Simulation summary

Calculations on interstitial Cl in cubic Sc2O3 (Ia-3) with DD-RSH-CAM (remark: a lower state may be missing; a charge may not be stable; the host's gap may be too wide; this method missed its lab check) yield a trap level Et − Ev (+/0) of 2.68 eV, a trap depth Ec − Et (+/0) of 4.60 eV, a trap level Et − Ev (0/−) of 2.71 eV and a trap depth Ec − Et (0/−) of 4.57 eV.
With rev-vdW-DF2, we obtain for Mo_N (inner site) in free-standing monolayer MoSi2N4 (remark: such values missed their lab check) a trap level Et − Ev (+/0) of 0.07 eV, a trap depth Ec − Et (+/0) of 1.69 eV, a (+1/0) charge transition level relative to the vacuum level of -5.51 eV, a trap level Et − Ev (0/−) of 1.40 eV, a trap depth Ec − Et (0/−) of 0.36 eV and a (0/-1) charge transition level relative to the vacuum level of -4.18 eV.
Calculations on Ge on C's site next to a vacancy of C in C (Fd-3m) (net spin 1 μB at charge +1 and 2 μB at charge 0) with DFT-r2SCAN (remark: this method missed its lab check) yield a trap level Et − Ev (+/0) of 0.20 eV and a trap depth Ec − Et (+/0) of 4.16 eV.
With DFT-HSE06, we obtain for a pair made of a substitutional B impurity and a substitutional Al impurity in diamond cubic Si (Fd-3m, No. 227) (lowest-energy structure taken separately for each charge) a trap level Et − Ev (0/−) of 0.09 eV, a pressure coefficient of the (0/-1) charge transition level with respect to the valence band edge of -9 meV/GPa and a shift per unit pressure of the (0/-1) trap depth measured from the conduction band edge, EC − ET of -9 meV/GPa.